Calculated properties

| formula | space group | case | method | remark | result |
|---|---|---|---|---|---|
| triclinic Ag2AlAsS4 | No. 1 | Sn-on-As substitution (Sn_{As}), 1 in every 4 substituted | HSE | - | computed gap between filled and empty levels 0.558 eV; net spin moment of the cell 1 μB; largest spin moment on one atom 0.180 μB |
| InGaAl2P4 | Amm2 | Ti substituting for In, 1 in 4 | DD-r2SCANH | - | computed gap between filled and empty levels 1.367 eV; net spin moment of the cell 1 μB; largest spin moment on one atom 0.827 μB |
| tetragonal zinc tin antimonide | No. 122 | - | LDA | - | computed gap between filled and empty levels 0.022 eV |
| titanite-type CaGe2O5 | No. 15 | Co-on-Ge substitution (Co_{Ge}) (6-fold site), 1 in every 8 substituted | DD-RSH-CAM | - | computed gap between filled and empty levels 3.977 eV; net spin moment of the cell 1 μB; largest spin moment on one atom 1.525 μB |
| wurtzite indium monoarsenide | No. 186 | Pd-on-In substitution (Pd_{In}), doped with 25% palladium | r²SCAN | - | computed gap between filled and empty levels 0.000 eV |
| monoclinic Cd5InHg2Zn4S12 | No. 8 | dopants on nearby sites | HSE | - | computed gap between filled and empty levels 0.000 eV |
| In6GaNAs6 | P1 | neutral As-on-In antisite (site 3 of 6), 42-atom cell | TM | - | computed gap between filled and empty levels 0.000 eV |
| orthorhombic YAuOSe | No. 67 | N-on-O substitution (N_{O}), 1 in every 8 substituted | HSE | - | computed gap between filled and empty levels 0.000 eV |
| monoclinic Ba2HfSe4 | No. 11 | neutral missing Se atom (v_{Se}) (site 1 of 3), supercell of 28 atoms | ωB97X | - | computed gap between filled and empty levels 5.394 eV |
| GeSH2 | Cm | neutral S-on-Ge antisite, 36-atom cell | r2SCAN0 | - | computed gap between filled and empty levels 2.271 eV; net spin moment of the cell 2 μB; largest spin moment on one atom 0.531 μB |
| tetragonal titanium(II) telluride | No. 109 | neutral missing Te atom (v_{Te}), supercell of 36 atoms | HSE12 | - | computed gap between filled and empty levels 0.025 eV |
| tetragonal Cd2SnSe4 | No. 82 | vanadium-on-Sn substitution, 1 in every 5 substituted | DD-RSH-CAM | - | computed gap between filled and empty levels 2.325 eV; net spin moment of the cell 1 μB; largest spin moment on one atom 1.403 μB |
| rhombohedral Hg2Zn5S6Te | No. 160 | neutral missing S atom (v_{S}) (site 5 of 6), supercell of 42 atoms | LDA | - | computed gap between filled and empty levels 0.000 eV |
| rhombohedral HgB2SnO6 | No. 148 | neutral missing B atom (v_{B}), supercell of 40 atoms | evGW0@r2SCAN | - | computed gap between filled and empty levels 2.280 eV |
| triclinic In6PAsSb4 | No. 1 | Sn-on-Sb substitution (Sn_{Sb}) (site 3 of 4), 1 in every 8 substituted | HSE | - | computed gap between filled and empty levels 0.000 eV |
| wurtz-stannite Ag2CdGeS4 | - | W-on-Ag substitution (W_{Ag}), 1 in every 8 substituted | LDA | - | computed gap between filled and empty levels 0.000 eV |
| In2Ga5PAs6 | R3m | - | GGA-PBEsol | doubtful: it relaxed to a cell whose proportions differ from the given one's by over 8% | computed gap between filled and empty levels 0.000 eV |
| rhombohedral Al3B2P5 | No. 160 | neutral B interstitial (B_{i}), supercell of 30 atoms | HSE | - | computed gap between filled and empty levels 0.000 eV |
| monoclinic NaYCoWO6 | No. 4 | neutral missing Y atom (v_{Y}), supercell of 40 atoms | HSE | - | computed gap between filled and empty levels 1.444 eV; net spin moment of the cell 15 μB; largest spin moment on one atom 3.161 μB |
| Ga3AlNP3 | P3m1 | In substituting for Ga (next to 1 N), 1 in 12 | SCAN | - | computed gap between filled and empty levels 0.000 eV |
| monoclinic Hg7SeTe6 | No. 8 | neutral missing Te atom (v_{Te}) (site 1 of 6), supercell of 42 atoms | HSE | - | computed gap between filled and empty levels 0.039 eV |
| melilite-type Ba2CoGe2O7 | - | neutral Co-on-Ge antisite defect (Co_{Ge}), supercell of 24 atoms | RS-DDH | - | computed gap between filled and empty levels 1.668 eV; net spin moment of the cell 11 μB; largest spin moment on one atom 3.023 μB |
| β-gallium monosulfide | - | Sb-on-S substitution (Sb_{S}), 1 in every 16 substituted | r2SCAN+D3(BJ)-ATM | - | computed gap between filled and empty levels 0.000 eV |
| cubic Fr2PtCl6 | No. 225 | Se-on-Cl substitution (Se_{Cl}), 1 in every 24 substituted | HSE03 | - | computed gap between filled and empty levels 1.259 eV; net spin moment of the cell 1 μB; largest spin moment on one atom 0.548 μB |
| NaMnO4 | P21/c | neutral Mn vacancy, 24-atom cell | HISS | - | computed gap between filled and empty levels 1.184 eV; net spin moment of the cell 5 μB; largest spin moment on one atom 0.845 μB |
| Ag3AsS4 | Pmn21 | Na substituting for Ag (site 2 of 2), 1 in 12 | GGA-PBEsol | - | computed gap between filled and empty levels 0.323 eV |
| trigonal ordered Ge0.5625Si0.4375 | No. 156 | As-on-Ge substitution (As_{Ge}) (site 6 of 9), 1 in every 27 substituted | GGA-PBEsol | - | computed gap between filled and empty levels 0.000 eV |
| rhombohedral Ga6Al2P5Sb3 | No. 160 | S-on-P substitution (S_{P}) (site 1 of 5), doped with 20% sulfur | LDA | - | computed gap between filled and empty levels 0.000 eV |
| monoclinic Ga5Al2P3Sb4 | No. 8 | Zn-on-Ga substitution (Zn_{Ga}) (site 3 of 5), 1 in every 15 substituted | r²SCAN | - | computed gap between filled and empty levels 0.000 eV |
| Cu2ZnSnSe4 | I-42m | O substituting for Se, 1 in 16 | GGA-PBEsol | - | computed gap between filled and empty levels 0.000 eV |
| orthorhombic CaMgGe | No. 62 | P-on-Ge substitution (P_{Ge}), 1 in every 8 substituted | OFR2 | - | computed gap between filled and empty levels 0.000 eV |
| monoclinic Sr2MgZnBi4 | No. 5 | - | HSE | - | computed gap between filled and empty levels 0.124 eV |